Simulation summary

compound, case, method, remark, binding energy (positive if bound) relative to 2 separate atoms of interstitial H 8.3 Å into the Si (Fermi level at the VBM of Si) [eV], binding energy (positive if bound) relative to 2 separate atoms of interstitial H 8.3 Å into the Si (Fermi level at mid-gap of Si) [eV]
Si vacancy with added 2 H near the interface of SiO2 on Si(001) (model 3), at a depth of 3.4 Å in the Si from interface 1, DFT-r2SCAN, one site in one model; a nearby site is lower; a lower state of another sort isn't counted; includes a wider rearrangement of the stack; not checked against measurements, 3.47, 4.23